Simulation summary

HSE06 ΔSCF on r2SCAN+rVV10 geometries run on a-Si3N4 with 4.3 NH2 sites and 4.3 NH sites per nm² of surface, surface N atom (bonded to 2 H and Si, and to Zr of the adsorbate; donating 2 H bonds to N; 0.8 Å below the adsorbate-free surface's top heavy atom) beside intact adsorbed Zr(NMe2)4, surface concentration Γ = 0.86 nm⁻² (remark: its lab check passed, but had no case like this; one small patch, and a learned potential made the glass; the surface is metastable, as it has a lower form; partly dissociated, with a bond stretched by over 18%; a bond of the surface opens) finished: nitrogen 1s ionisation energy referred to the adsorbate-free surface's vacuum level after calibration against a single measured line = 402.46 eV, XPS chemical shift of N 1s from the substrate component = 1.39 eV
r2SCAN ΔSCF on r2SCAN+rVV10 geometries run on α-cristobalite SiO2(101) with 4.9 single silanols per nm², N atom (in C8H20MoN3; bonded to 2 H and Mo; accepting an H bond from O) of the adsorbed product of the step O-Mo(NtBu)2(NMe2)* + NH3 → O-Mo(NtBu)2(NH2)* + HNMe2 (earlier: Mo(NtBu)2(NMe2)2 binds at O-H and loses NMe2 as HNMe2), coverage 0.61 per nm² (remark: its lab check passed, but had no case like this; the product may have lower forms) finished: nitrogen 1s ionisation energy referred to the adsorbate-free surface's vacuum level after calibration against a single measured line = 404.09 eV
RPBE ΔSCF on r2SCAN+rVV10 geometries run on Ir(111) (clean surface), N atom (in C3H9AlN; bonded to 3 C and Al) of reacted AlH3(NMe3) (split into C3H9AlN (on Ir) and 3 × H (on Ir)), surface concentration Γ = 0.98 nm⁻² (remark: its lab check passed, but had no case like this; other products may be lower; the hole is probably overscreened in this small cell) finished: N 1s BE (vs. EF, one-point calibration to experiment) = 402.36 eV
PBEsol ΔSCF on r2SCAN+rVV10 geometries run on Ru(0001), with a quarter layer of O in hcp hollows (2×2), N atom (bonded to H and 2 C, and to Ru of the surface) of intact adsorbed HNMe2, coverage 0.99 per nm² (remark: its lab check passed, but had no case like this) finished: N 1s BE (vs. EF, one-point calibration to experiment) = 399.80 eV
PBEsol ΔSCF on r2SCAN+rVV10 geometries run on bare monoclinic HfO2(-111), N atom (bonded to 2 C and Si, and to Hf of the surface; one of 2 alike) of intact adsorbed SiMe2(NMe2)2, coverage 0.76 per nm² (remark: its lab check passed, but had no case like this; at best metastable, as a reacted form is lower) finished: nitrogen 1s ionisation energy referred to the adsorbate-free surface's vacuum level after calibration against a single measured line = 404.64 eV